Computed values

r²SCAN gives monoclinic Sr2TmSbO6 (P2_1/c, #14) a formation energy of -2.99 eV per atom.
r²SCAN predicts that hexagonal Ru3Sb (P6_3/mmc, #194) has a formation energy of 0.23 eV per atom.
r²SCAN predicts that triclinic Ba8Sr7Pd(O2)16 (P1, #1) has a formation energy of -1.93 eV per atom.
HSE06 predicts that tetragonal NaCu2SbSe4 (I-42m, #121) has a formation energy of -0.45 eV per atom.
r²SCAN predicts that Bi2MgSe4 (Imma) has a formation energy of -0.65 eV per atom.
r²SCAN predicts that monoclinic Hf9Hg5C8 (C2/m, #12) has a formation energy of -0.82 eV per atom.
r²SCAN predicts that GdLuSiO5 (P21/c) has a formation energy of -3.59 eV per atom.
r2SCANh predicts that triclinic AuInGa14O24 (P1, #1) has a formation energy of -1.92 eV per atom.